Crystal & Space group & Theory & Volume-specific absorption cross-section σ_abs/V of a small sphere in H₂O (400–700 nm) [μm²/μm³] & Volume-specific absorption cross-section σ_abs/V of a small sphere in H₂O (700–1350 nm) [μm²/μm³] \\
\hline
Co5Pt4 & I4/mmm & r2SCAN & 12 & 3.2 \\
CaThB₈ & Cmmm, no. 65 & r2SCAN & 17 & 11 \\
NiAgZn₂ & R3̄m, no. 166 & r2SCAN & 15 & 5.1 \\
Sr₄InO₅ & I4, no. 79 & r2SCAN & 1.7 & 9.6 \\
CaMg₂Ga & Cmcm, no. 63 & r2SCAN & 15 & 3.6 \\
La₄Ag & I4/mmm, no. 139 & r2SCAN & 17 & 4.1 \\
Y2MgNi2 & P4/mbm & r2SCAN & 18 & 4.6 \\
AgAu₄ & C2/m, no. 12 & r2SCAN & 35 & 0.75 \\
Hf₂Pd₉Pt & P4/mmm, no. 123 & r2SCAN & 10 & 4.8 \\
ScRuZn & Imma, no. 74 & r2SCAN & 15 & 4.5 \\
BaAu₇Ge₂ & Cmmm, no. 65 & r2SCAN & 18 & 7.8 \\
SrRhSi₂ & Cmcm, no. 63 & r2SCAN & 24 & 7.6 \\
U₃Fe₂Ge₇ & Cmmm, no. 65 & r2SCAN & 13 & 4.7 \\
Sr₂Pd₆GeBi & C2/m, no. 12 & r2SCAN & 19 & 7.4 \\
Mg₈IrZn₂ & Imm2, no. 44 & r2SCAN & 13 & 3.4 \\
Mn₄GeC₂As & P6̄m2, no. 187 & r2SCAN & 11 & 4.4 \\
MgAg₈In₂ & C2/m, no. 12 & r2SCAN & 16 & 2.1 \\
Ca₃Ga₅ & Cmcm, no. 63 & r2SCAN & 11 & 4.3 \\
Ba3Pt4In4 & Immm & r2SCAN & 15 & 7.2 \\
V₅Al₃ & I4/mmm, no. 139 & r2SCAN & 12 & 4.5 \\
RuRh₂Pt & P4/mmm, no. 123 & r2SCAN & 6.7 & 1.3 \\
NbWMo & P3m1, no. 156 & r2SCAN & 10 & 3.9 \\
Y₂Ni₆SiB & R3̄m, no. 166 & r2SCAN & 22 & 4.4 \\
RhCuGa₄ & I4₁/amd, no. 141 & r2SCAN & 19 & 2.5 \\